Simulation summary

TASK on r2SCAN geometries predicts that heavily doped GaAs (F-43m) with 1.56% substitution of Ga by Ca ([Ca] = 3.4×10²⁰ cm⁻³) (regularly spaced neutral dopants, constrained to the pristine r2SCAN cell, no SO coupling) (remark: not checked against measurements) has an energy of the L valley above the CBM (undoped) of 0.338 eV and a conduction valley shift (EL − Ec)_doped − (EL − Ec)_undoped of 0.003 eV.
r²SCAN gives heavily doped SiGe (F-43m) with 1.56% substitution of Ge by Mn ([Mn] = 3.7×10²⁰ cm⁻³) (ordered alloy, neutral dopants in a periodic supercell, undoped r2SCAN lattice parameters, without SOC) (remark: not checked against measurements; its carriers are neither clearly free nor bound) an energy of the L valley above the CBM (undoped) of 0.421 eV and a conduction valley shift (EL − Ec)_doped − (EL − Ec)_undoped of 0.019 eV.
TASK on r2SCAN geometries gives heavily doped SiGe (F-43m) with 3.12% substitution of Ge by Cd ([Cd] = 7.3×10²⁰ cm⁻³) (ordered alloy, neutral dopants in a periodic supercell, undoped r2SCAN lattice parameters, without SOC) (remark: not checked against measurements) an energy of the L valley above the CBM (undoped) of 0.541 eV and a conduction valley shift (EL − Ec)_doped − (EL − Ec)_undoped of 0.013 eV.
TASK on r2SCAN geometries predicts that heavily doped GaP (F-43m) with 3.12% substitution of Ga by In ([In] = 7.7×10²⁰ cm⁻³) (regularly spaced neutral dopants, constrained to the pristine r2SCAN cell, no SO coupling) (remark: not checked against measurements) has an energy of the L valley above the CBM (undoped) of 0.232 eV, a conduction valley shift (EL − Ec)_doped − (EL − Ec)_undoped of 0.009 eV, a height of the zone-center valley above the bottom of the conduction band in the pure host of 0.797 eV and a dopant-induced change in the offset of the zone-center conduction valley from the band edge of 0.034 eV.